Calculated properties

Within DFT-LDA, a sheet of boron nitride [P-6m2] (1 layer) is found to have a mh* (harmonic average over directions) of 0.625 mₑ.